Computed values

| Compound | System | Functional | Remark | Result |
|---|---|---|---|---|
| Si0.5Ge0.5(100), with OH on each dimer's Si and H on its Ge, on alternate sides of the row | C atom (in C2H6Al; bonded to 3 H and Al; one of 2 alike) of the adsorbed product of the step O-H* + AlMe3 → O-AlMe2* + CH4, coverage 0.82 per nm² | r2SCAN ΔSCF on r2SCAN+rVV10 geometries | its lab check passed, but had no case like this; one random arrangement of the alloy; the product may have lower forms | core-level C 1s binding energy (from the vacuum level of the adsorbate-free surface, calibrated to one measured line) 288.60 eV |
| hydroxylated monoclinic HfO2(-111) slab carrying 2.3 terminal OH groups, 2.3 bridging OH groups and 2.3 H2O molecules per square nanometer of surface | C atom (bonded to 3 H and C) of intact adsorbed acetic acid, coverage 0.76 per nm² | PBEsol ΔSCF on r2SCAN+rVV10 geometries | its lab check passed, but had no case like this; at best metastable, as a reacted form is lower | core-level C 1s binding energy (from the vacuum level of the adsorbate-free surface, calibrated to one measured line) 290.80 eV |
| bare W(110) | C atom (bonded to H, 2 C and Ru; C-C 1.44 to 1.47 Å, C-Ru 2.24 Å) of intact adsorbed (benzene)(1,3-cyclohexadiene)ruthenium, coverage 0.88 per nm² | RPBE ΔSCF on r2SCAN+rVV10 geometries | its lab check passed, but had no case like this; partly dissociated, with a bond stretched by over 18% | core-level C 1s binding energy (from the Fermi level, calibrated to one measured line) 284.37 eV |
| bare wurtzite ZnO(10-10) surface | C atom (in C5H7O2; bonded to H and 2 C) of reacted acetylacetone (enol) (split into C5H7O2 (on Zn) and H (on O)), coverage 0.75 per nm² | PBEsol ΔSCF on r2SCAN+rVV10 geometries | other products may be lower | core-level C 1s binding energy (from the vacuum level of the adsorbate-free surface, calibrated to one measured line) 289.44 eV |
| pristine β-Si3N4(0001) | C atom (bonded to 2 O, and to N of the surface) of intact adsorbed CO2, coverage 0.67 per nm² | r2SCAN ΔSCF on r2SCAN+rVV10 geometries | its lab check passed, but had no case like this; the surface is metastable, as it has a lower form; less sure, as electrons probably drifted into a level that the hole pulls down | core-level C 1s binding energy (from the vacuum level of the adsorbate-free surface, calibrated to one measured line) 295.53 eV |
| (2×2)-O/Ru(0001) (0.25 ML, hcp hollow) | C atom (bonded to 2 F, and to 2 Ru of the surface) of intact adsorbed CF2, coverage 0.99 per nm² | r2SCAN ΔSCF on r2SCAN+rVV10 geometries | its lab check passed, but had no case like this; at best metastable, as a reacted form is lower | core-level C 1s binding energy (from the Fermi level, calibrated to one measured line) 286.72 eV |
| hydroxyl-covered (0001) face of alpha-Al2O3 bearing 15.3 bridged OH groups per square nanometre | C atom (in a molecule with no bond to the surface; bonded to 2 H, C and Ru; one of 2 alike) of intact adsorbed tricarbonyl(2,3-dimethylbutadiene)ruthenium, coverage 0.73 per nm² | PBEsol ΔSCF on r2SCAN+rVV10 geometries | its lab check passed, but had no case like this | core-level C 1s binding energy (from the vacuum level of the adsorbate-free surface, calibrated to one measured line) 288.61 eV |
| amorphous Ta2O5 with 4.7 OH per nm² | C atom (bonded to H and 2 C; one of 3 alike) of intact adsorbed pyridine, coverage 0.79 per nm² | HSE06 ΔSCF on r2SCAN+rVV10 geometries | its lab check passed, but had no case like this; one small patch, and a learned potential made the glass; the surface is metastable, as it has a lower form | core-level C 1s binding energy (from the vacuum level of the adsorbate-free surface, calibrated to one measured line) 290.05 eV |
| Ir(111) with one fcc-bound O atom per four top-layer Ir atoms (2×2 periodicity) | C atom (bonded to O and Co, and to Ir of the surface; one of 2 alike) of intact adsorbed CoCp(CO)2, coverage 0.98 per nm² | PBEsol ΔSCF on r2SCAN+rVV10 geometries | its lab check passed, but had no case like this; at best metastable, as a reacted form is lower; a bond of the surface opens | core-level C 1s binding energy (from the Fermi level, calibrated to one measured line) 285.91 eV |
| F/Si(100)-(2×1) (1 ML, one F per dimer atom) | C atom (bonded to H, 2 C and O) of intact adsorbed AlMe2(OiPr), coverage 0.85 per nm² | r2SCAN ΔSCF on r2SCAN+rVV10 geometries | its lab check passed, but had no case like this; at best metastable, as a reacted form is lower; less sure, as electrons probably drifted into a level that the hole pulls down | core-level C 1s binding energy (from the vacuum level of the adsorbate-free surface, calibrated to one measured line) 292.86 eV |
| hydroxylated monoclinic ZrO2(-111), with 4.5 bridging OH per nm² | C atom (bonded to 3 H and Al; C-Al 1.98 Å) of intact adsorbed AlMe2(OiPr), coverage 0.75 per nm² | HSE06 ΔSCF on r2SCAN+rVV10 geometries | its lab check passed, but had no case like this; a bond of the surface opens | core-level C 1s binding energy (from the vacuum level of the adsorbate-free surface, calibrated to one measured line) 287.95 eV |
| bare Ta(110) | C atom (in C14H17Ru; bonded to H, 2 C and Ru, and to Ta of the surface) of reacted Ru(EtCp)2 (split into C14H17Ru (on Ta) and H (on Ta)), coverage 0.81 per nm² | r2SCAN ΔSCF on r2SCAN+rVV10 geometries | its lab check passed, but had no case like this; other products may be lower | core-level C 1s binding energy (from the Fermi level, calibrated to one measured line) 284.69 eV |
| clean (11-20) surface of the 4H polytype of SiC | C atom (in C2H5S; bonded to 3 H and C) of reacted EtSH (split into C2H5S (on Si) and H (on C)), coverage 0.93 per nm² | r2SCAN ΔSCF on r2SCAN+rVV10 geometries | its lab check passed, but had no case like this; other products may be lower | core-level C 1s binding energy (from the vacuum level of the adsorbate-free surface, calibrated to one measured line) 289.85 eV; core-level C 1s binding-energy shift (relative to the substrate's own line) 2.04 eV; initial-state part of the C 1s shift (relative to the substrate's own line) 0.15 eV; final-state (screening) part of the C 1s shift (relative to the substrate's own line) 1.89 eV |
| clean (110)-oriented In0.5Ga0.5As surface | C atom (bonded to O and 2 C, and to As of the surface) of intact adsorbed hexafluoroacetylacetone (enol), coverage 0.69 per nm² | HSE06 ΔSCF on r2SCAN+rVV10 geometries | its lab check passed, but had no case like this; the alloy is an ordered stand-in | core-level C 1s binding energy (from the vacuum level of the adsorbate-free surface, calibrated to one measured line) 291.66 eV |
| bare TiO2 anatase (101) surface | C atom (bonded to 3 F and C; one of 2 alike) of intact adsorbed hexafluoroacetylacetone (enol), coverage 0.86 per nm² | r2SCAN ΔSCF on r2SCAN+rVV10 geometries | its lab check passed, but had no case like this; at best metastable, as a reacted form is lower | core-level C 1s binding energy (from the vacuum level of the adsorbate-free surface, calibrated to one measured line) 297.57 eV |
| non-crystalline InGaZnO4 carrying 6.9 OH per nm² of surface | C atom (in C5H14NOSn; bonded to 3 H and N; one of 2 alike) of the adsorbed product of the step O-Sn(iPr)(NMe2)2* + H2O → O-Sn(iPr)(NMe2)(OH)* + HNMe2 (earlier: Sn(iPr)(NMe2)3 binds at O-H and loses NMe2 as HNMe2), coverage 0.86 per nm² | r2SCAN ΔSCF on r2SCAN+rVV10 geometries | its lab check passed, but had no case like this; one small patch, and a learned potential made the glass; the surface is metastable, as it has a lower form; the product may have lower forms | core-level C 1s binding energy (from the vacuum level of the adsorbate-free surface, calibrated to one measured line) 290.47 eV |